First-principles data

Ge4Si9C in #8, Vac(Ge)^{0} defect (next to 1 Ge and 3 Si), 28-atom cell by DFT-PBEsol (remark: doubtful: a label or description may not fit the structure that was computed) -> mean outward NN displacement Δr around the defect -0.545 Å
Ca3MnNiO6 in #167 by DFT (r2SCAN) (remark: not the ground state) -> unit cell dimension a 9.105 Å, lattice constant c 10.49 Å [observed: a = 9.096, c = 10.567 Å (K4CdCl6 type)]
(100)-oriented YbNi2Ge2 surface in #139, 6.0 Å film by TASK (remark: doubtful) -> electronic DOS in a window of about ±0.2 eV centered on the Fermi energy 0.449 states/eV per atom
(001)-oriented BeTlCl3 surface in #12, 10.5 Å film by TASK -> valence band maximum below the vacuum level 7.5 eV